Computed values

## diamond cubic Si (space group Fd-3m), interstitial Si, charge -1, C2v symmetry, atom: the defect's Si, with 5 Si as neighbours
r²SCAN results
single-atom spring constant k_max along the stiffest direction with all other atoms clamped: 14.9 eV/Å²
intermediate principal value of the onsite force-constant tensor Φ_ii (all other atoms clamped): 6.20 eV/Å²
smallest eigenvalue of the on-site force-constant matrix with all other atoms held fixed: 4.87 eV/Å²

## baddeleyite-type HfO2, nitrogen interstitial, charge +3, C1 symmetry, atom: the defect's N, with 2 O and 2 Hf as neighbours
r²SCAN results
single-atom spring constant k_max along the stiffest direction with all other atoms clamped: 53.3 eV/Å²
intermediate principal value of the onsite force-constant tensor Φ_ii (all other atoms clamped): 47.6 eV/Å²
smallest eigenvalue of the on-site force-constant matrix with all other atoms held fixed: 11.2 eV/Å²

## 4H-SiC, complex formed by a beryllium substitutional on silicon and the oxygen interstitial, 4H polytype, charge -2, Cs symmetry, atom: the defect's Be, with 1 O and 3 C as neighbours
r²SCAN results
single-atom spring constant k_max along the stiffest direction with all other atoms clamped: 22.2 eV/Å²
intermediate principal value of the onsite force-constant tensor Φ_ii (all other atoms clamped): 10.7 eV/Å²
smallest eigenvalue of the on-site force-constant matrix with all other atoms held fixed: 10.2 eV/Å²

## alpha-quartz SiO2 (space group P3221), B on Si's site next to N on O's site, charge +1, C1 symmetry, atom: the defect's B, with 2 O and 1 N as neighbours
r²SCAN results
single-atom spring constant k_max along the stiffest direction with all other atoms clamped: 64.8 eV/Å²
intermediate principal value of the onsite force-constant tensor Φ_ii (all other atoms clamped): 37.9 eV/Å²
smallest eigenvalue of the on-site force-constant matrix with all other atoms held fixed: 15.1 eV/Å²